* Cu16SiB15PSe31 (space group P1, No. 1): r²SCANh theoretical band gap 2.08 eV
* Ba2Pt (space group P-3m1, No. 164), face: (0 0 1): r²SCAN+rVV10 {0001} Wulff area fraction 35 %
* MgZn2O3 (space group P31m, No. 157), (10-10)-oriented surface: the study of adsorption in HSE06 (starting from r²SCAN's structures) (remark: at this coverage) HSE06-calculated hydrogen adsorption energy ΔE_H 0.67 eV
* FeCoAs4 (space group P2/m, No. 10): r2SCAN meta-GGA (remark: the magnetic order is undecided) magnetic moment 0.00 μB per atom
* Ag3B5O9 (space group P212121): r2SCAN meta-GGA magnetic moment 0.00 μB per atom
* AgTa4S8 (space group P63mc): r2SCAN meta-GGA (remark: the magnetic order is undecided) magnetic moment 0.00 μB per atom
* Ba8Hf3Sb4O24 (space group Cmmm): r2SCAN meta-GGA magnetic moment 0.00 μB per atom
* RhPSe (space group P213, No. 198): r²SCAN+rVV10 magnetic moment 0.00 μB per atom
* Hf2GeN (space group P63/mmc, No. 194): r2SCAN meta-GGA density 12.13 g/cc, formation energy with respect to competing phases 119 meV atom⁻¹, atomization energy per atom 6.53 eV atom⁻¹, N(EF) 0.34 per eV per atom
* CrSn6Ge6Te13 (space group R3, No. 146): r2SCAN meta-GGA largest local moment 3.87 μB, μ0M 0.06 T, magnitude of the spin polarization at the Fermi level 97 %, min(E_non-FM) − EFM 4 meV per magnetic atom
* Cs2KCu44Ag6 (space group P-3m1, No. 164): r2SCAN meta-GGA heat of formation 0.04 eV atom⁻¹
* CuZn3InS5 (space group P1, No. 1): r2SCAN meta-GGA magnetic moment 0.00 μB per atom